DFT results

Ag1 Bi1 Br1 Cs2 I5 in I4mm, No. 107 by PET-MAD-S 1.6 (machine-learned potential) (remark: doubtful: the cell and its end members may not have kept one structure) → energy of mixing from Cs2AgBiBr6 and Cs2AgBiI6 in the Fm-3m structure 4.099 meV/atom
Ag1 Bi1 Br4 Cs2 I2 in I4/mmm, No. 139 by PET-MAD-S 1.6 (machine-learned potential) (remark: doubtful: the cell and its end members may not have kept one structure) → energy of mixing from Cs2AgBiBr6 and Cs2AgBiI6 in the Fm-3m structure 5.652 meV/atom